At the hybrid DFT (HSE06) level, the (010) surface of Zr$_{2}$CoS$_{4}$ (space group Cm, #8) (thickness t = 7.2 Å) (remark: doubtful) shows a conduction band minimum below the vacuum level of 4.12 eV.